Q: What does r2SCAN meta-GGA give for Sr₃CaZr₄N₈ (space group C2/m, monoclinic)?
A: The volume per atom is 14.3 A^3/atom.

Q: What does HSE06 hybrid DFT give for Y₂PdGa₂ (space group C2/m, monoclinic)?
A: The density of states within about 0.2 eV of the Fermi energy is 0.472 states/eV per atom.